Calculated properties

r²SCAN gives MgZrN$_2$ (space group No. 141) (at 600 K) a force from third-order IFCs as % of that from second-order IFCs at classical thermal displacements of 15, a percentage of the inverse lifetime of heat-carrying phonons due to four-phonon collisions of 16 and a tunnelling contribution as a percentage of thermal conductivity of 11. r²SCAN+rVV10 predicts that YBiTe$_3$ (space group No. 11) (at 300 K) has a force from third-order IFCs as % of that from second-order IFCs at classical thermal displacements of 21, a percentage of the inverse lifetime of heat-carrying phonons due to four-phonon collisions of 7 and a tunnelling contribution as a percentage of thermal conductivity of 6. r²SCAN+rVV10 predicts that RbGaSbH (space group P3m1) (at 300 K) has a force from third-order IFCs as % of that from second-order IFCs at classical thermal displacements of 22, a percentage of the inverse lifetime of heat-carrying phonons due to four-phonon collisions of 17 and a tunnelling contribution as a percentage of thermal conductivity of 2. r²SCAN predicts that FePSe (space group P21/c) (at 600 K) has a force from third-order IFCs as % of that from second-order IFCs at classical thermal displacements of 16, a percentage of the inverse lifetime of heat-carrying phonons due to four-phonon collisions of 6 and a tunnelling contribution as a percentage of thermal conductivity of 2. r²SCAN+U+rVV10 gives MoO(PO4) (space group P4/n) (at 300 K) a force from third-order IFCs as % of that from second-order IFCs at classical thermal displacements of 13, a percentage of the inverse lifetime of heat-carrying phonons due to four-phonon collisions of 6 and a tunnelling contribution as a percentage of thermal conductivity of 2. r²SCAN+rVV10 predicts that ordered Sr$_{0.5}$Ca$_{0.5}$As (space group No. 189) (at 300 K) has a force from third-order IFCs as % of that from second-order IFCs at classical thermal displacements of 21, a percentage of the inverse lifetime of heat-carrying phonons due to four-phonon collisions of 4 and a tunnelling contribution as a percentage of thermal conductivity of 4. r²SCAN gives MnP-type nickel monosilicide (space group No. 62) (at 300 K) a force from third-order IFCs as % of that from second-order IFCs at classical thermal displacements of 17, a percentage of the inverse lifetime of heat-carrying phonons due to four-phonon collisions of 3 and a tunnelling contribution as a percentage of thermal conductivity of 1. r²SCAN+rVV10 predicts that KLaSiSe$_4$ (space group No. 4) (at 300 K) has a force from third-order IFCs as % of that from second-order IFCs at classical thermal displacements of 19, a percentage of the inverse lifetime of heat-carrying phonons due to four-phonon collisions of 10 and a tunnelling contribution as a percentage of thermal conductivity of 21. r²SCAN+U+rVV10 gives CsTiBr$_3$ (space group No. 12) (at 300 K) a force from third-order IFCs as % of that from second-order IFCs at classical thermal displacements of 25, a percentage of the inverse lifetime of heat-carrying phonons due to four-phonon collisions of 22 and a tunnelling contribution as a percentage of thermal conductivity of 14. r²SCAN gives HfGeO4 (space group I41/amd) (at 600 K) a force from third-order IFCs as % of that from second-order IFCs at classical thermal displacements of 18, a percentage of the inverse lifetime of heat-carrying phonons due to four-phonon collisions of 9 and a tunnelling contribution as a percentage of thermal conductivity of 9. r²SCAN predicts that MgBeS$_2$ (space group No. 8) (at 600 K) has a force from third-order IFCs as % of that from second-order IFCs at classical thermal displacements of 25, a percentage of the inverse lifetime of heat-carrying phonons due to four-phonon collisions of 11 and a tunnelling contribution as a percentage of thermal conductivity of 3. r²SCAN predicts that Ru7IrO16 (space group Immm) (at 600 K) has a force from third-order IFCs as % of that from second-order IFCs at classical thermal displacements of 18 and a percentage of the inverse lifetime of heat-carrying phonons due to four-phonon collisions of 6. r²SCAN gives ZnInCrS$_4$ (space group No. 74) (at 600 K) a force from third-order IFCs as % of that from second-order IFCs at classical thermal displacements of 25, a percentage of the inverse lifetime of heat-carrying phonons due to four-phonon collisions of 11 and a tunnelling contribution as a percentage of thermal conductivity of 7. r²SCAN predicts that Sr$_3$Sc(BO$_3$)$_3$ (space group No. 148) (at 600 K) has a force from third-order IFCs as % of that from second-order IFCs at classical thermal displacements of 19, a percentage of the inverse lifetime of heat-carrying phonons due to four-phonon collisions of 18 and a tunnelling contribution as a percentage of thermal conductivity of 46. r²SCAN+U predicts that weberite-type Ag$_2$NiCrF$_7$ (at 300 K) has a force from third-order IFCs as % of that from second-order IFCs at classical thermal displacements of 22, a percentage of the inverse lifetime of heat-carrying phonons due to four-phonon collisions of 26 and a tunnelling contribution as a percentage of thermal conductivity of 49. r²SCAN predicts that Sr$_2$YAlS$_5$ (space group No. 36) (at 600 K) has a force from third-order IFCs as % of that from second-order IFCs at classical thermal displacements of 27, a percentage of the inverse lifetime of heat-carrying phonons due to four-phonon collisions of 16 and a tunnelling contribution as a percentage of thermal conductivity of 19.